Simulation summary

Formula & Symmetry & System & Method & Remark & Result \\
\hline
3C-SiC & F$\bar{4}$3m & Cr$_{\mathrm{Si}}$ center, charge +1, 1 unpaired electron, no free-carrier scattering, 1e20 defects/cm³ & r²SCAN + T-matrix and Boltzmann transport & this method missed its lab check on dopants that give free carriers; the defect's scattering is probably a little low; leaves out scattering by the defect's spin or reorientation & mean phonon-defect scattering rate (2 THz) 0.13 ns⁻¹; mean phonon-defect scattering rate (3 THz) 0.75 ns⁻¹; mean phonon-defect scattering rate (4 THz) 3.0 ns⁻¹; mean phonon-defect scattering rate (6 THz) 63 ns⁻¹; mean phonon-defect scattering rate (8 THz) 130 ns⁻¹; mean phonon-defect scattering rate (12 THz) 74 ns⁻¹ \\
bixbyite In$_2$O$_3$ & Ia$\bar{3}$ & Pb$_{\mathrm{In}}$ center, C2-symmetric In site, charge +1, no free-carrier scattering, 1e20 defects/cm³ & PBEsol (partly with r²SCAN force constants) + T-matrix and Boltzmann transport & the same calculation in r2SCAN missed its lab check on dopants that give free carriers; the defect's scattering is probably a little low & mean phonon-defect scattering rate (0.5 THz) 0.014 ns⁻¹; mean phonon-defect scattering rate (1 THz) 0.24 ns⁻¹; mean phonon-defect scattering rate (1.5 THz) 1.5 ns⁻¹; mean phonon-defect scattering rate (2 THz) 7.8 ns⁻¹; mean phonon-defect scattering rate (3 THz) 36 ns⁻¹; mean phonon-defect scattering rate (4 THz) 31 ns⁻¹ \\
AlSb & - & Cu$_{\mathrm{i}}$ center, charge +1, no free-carrier scattering, 1e20 defects/cm³ & PBEsol (partly with r²SCAN force constants) + T-matrix and Boltzmann transport & the same calculation in r2SCAN missed its lab check on dopants that give free carriers; the defect's scattering is probably a little low; rough, as an atom is too loosely held to be harmonic & mean phonon-defect scattering rate (0.5 THz) 0.040 ns⁻¹; mean phonon-defect scattering rate (1 THz) 1.3 ns⁻¹; mean phonon-defect scattering rate (1.5 THz) 26 ns⁻¹; mean phonon-defect scattering rate (2 THz) 45 ns⁻¹; mean phonon-defect scattering rate (3 THz) 47 ns⁻¹ \\
ZnO & - & Rh$_{\mathrm{Zn}}$ center, neutral, 3 unpaired electrons, 1e20 defects/cm³ & PBEsol (partly with r²SCAN force constants) + T-matrix and Boltzmann transport & the same calculation in r2SCAN missed its lab check; leaves out scattering by the defect's spin or reorientation & mean phonon-defect scattering rate (1.5 THz) 140 ns⁻¹; mean phonon-defect scattering rate (2 THz) 27 ns⁻¹; mean phonon-defect scattering rate (3 THz) 41 ns⁻¹; mean phonon-defect scattering rate (4 THz) 43 ns⁻¹ \\
monoclinic Ga$_2$O$_3$ & - & Zn$_{\mathrm{i}}$ center, charge +2, no free-carrier scattering, 1e20 defects/cm³ & r²SCAN + T-matrix and Boltzmann transport & this method missed its lab check on dopants that give free carriers; the defect's scattering is probably a little low; the longest shear waves are probably too slow & mean phonon-defect scattering rate (1 THz) 1.2 ns⁻¹ \\
GaSb & - & V_Sb, charge +1, no free-carrier scattering, 1e20 defects/cm³ & r²SCAN + T-matrix and Boltzmann transport & this method missed its lab check on dopants that give free carriers; the defect's scattering is probably a little low; a lower structure may have been missed; this charge state may not be the stable one & mean phonon-defect scattering rate (0.5 THz) 0.71 ns⁻¹; mean phonon-defect scattering rate (1 THz) 22 ns⁻¹; mean phonon-defect scattering rate (1.5 THz) 99 ns⁻¹; mean phonon-defect scattering rate (2 THz) 110 ns⁻¹; mean phonon-defect scattering rate (3 THz) 120 ns⁻¹ \\
zinc-blende InP & F-43m & Sr on In's site, charge -1, no free-carrier scattering, 1e20 defects/cm³ & HSE06 (partly with r²SCAN force constants) + T-matrix and Boltzmann transport & the same calculation in r2SCAN missed its lab check on dopants that give free carriers; the defect's scattering is probably a little low & mean phonon-defect scattering rate (0.5 THz) 0.23 ns⁻¹; mean phonon-defect scattering rate (1 THz) 9.5 ns⁻¹; mean phonon-defect scattering rate (1.5 THz) 110 ns⁻¹; mean phonon-defect scattering rate (2 THz) 67 ns⁻¹; mean phonon-defect scattering rate (3 THz) 38 ns⁻¹ \\
Ge & - & Nb$_{\mathrm{Ge}}$ center, neutral, 1 unpaired electron, Nb relaxed off the site, like an interstitial beside a vacancy, 1e20 defects/cm³ & r²SCAN + T-matrix and Boltzmann transport & this method missed its lab check; leaves out scattering by the defect's spin or reorientation; rough, as its electronic state depends on the k-points & mean phonon-defect scattering rate (0.5 THz) 0.098 ns⁻¹; mean phonon-defect scattering rate (1 THz) 2.1 ns⁻¹; mean phonon-defect scattering rate (1.5 THz) 61 ns⁻¹; mean phonon-defect scattering rate (2 THz) 80 ns⁻¹; mean phonon-defect scattering rate (3 THz) 140 ns⁻¹; mean phonon-defect scattering rate (4 THz) 160 ns⁻¹ \\